We ran r2SCAN on HgMg2BiNa7TeO12 (P2, no. 3) and found that its net spin moment is 0.00 μB/atom.

When Mg2RhSi2 (C2/m) is calculated with r2SCAN, the net spin moment is 0.00 μB/atom.

We ran r2SCAN on BeLi2SiS4 (P-42c, no. 112) and found that its net spin moment is 0.00 μB/atom.

We ran r2SCAN+rVV10 on Ta2PdO6 (Immm, no. 71) and found that its net spin moment is 0.00 μB/atom.

We ran r2SCAN+D4 on titanium disulphide (R-3m, no. 166) and found that its net spin moment is 0.00 μB/atom.

When Os3MoSi4 (R3, no. 146) is calculated with r2SCAN, the net spin moment is 0.00 μB/atom.

We ran r2SCAN on Au2Na4O (I4/mmm, no. 139) and found that its net spin moment is 0.00 μB/atom.

We ran r2SCAN on ReZnO3 (R32, no. 155) and found that its net spin moment is 0.00 μB/atom.

When TlIn2S4 (I-4) is calculated with r2SCAN (remark: the magnetic order is undecided), the net spin moment is 0.04 μB/atom.

We ran r2SCAN+rVV10 on In4Cs4O7 (C2, no. 5) and found that its net spin moment is 0.00 μB/atom.

We ran r2SCAN+rVV10 on Dy2Ge6O2Se7 (P-3m1, no. 164) (remark: 4f moments left out) and found that its net spin moment is 0.00 μB/atom.

When HfTl3S2 (R3m, no. 160) is calculated with r2SCAN+rVV10, the net spin moment is 0.00 μB/atom.

When Tm2Re3Os (P63/mmc) is calculated with r2SCAN (remark: 4f moments left out), the net spin moment is 0.00 μB/atom.

When AlReSi (P4/nmm, no. 129) is calculated with r2SCAN+rVV10, the net spin moment is 0.00 μB/atom.

When ZrSrSb (P4/nmm, no. 129) is calculated with r2SCAN, the net spin moment is 0.00 μB/atom.

We ran r2SCAN on Sn3Ir2Rh (Pnma, no. 62) and found that its net spin moment is 0.00 μB/atom.

We ran r2SCAN on Mo2VNaSe6 (P63/mcm, no. 193) and found that its net spin moment is 0.00 μB/atom.

We ran r2SCAN on Tl5KO3 (P31m, no. 157) and found that its net spin moment is 0.00 μB/atom.

When Ga4W2Ge (P4/mbm, no. 127) is calculated with r2SCAN+rVV10, the net spin moment is 0.00 μB/atom.

We ran r2SCAN on Bi2PtCs6 (R-3m, no. 166) and found that its net spin moment is 0.00 μB/atom.

We ran r2SCAN on AlZr3C2 MAX phase (P63/mmc, no. 194) and found that its net spin moment is 0.00 μB/atom.

We ran r2SCANh on SrBi2Nb8O8F32 (P2) and found that its net spin moment is 0.00 μB/atom.

We ran r2SCAN on MgHf3N4 (Pm-3m) and found that its net spin moment is 0.00 μB/atom.

When La2Ti4O11 (P63) is calculated with r2SCAN, the net spin moment is 0.00 μB/atom.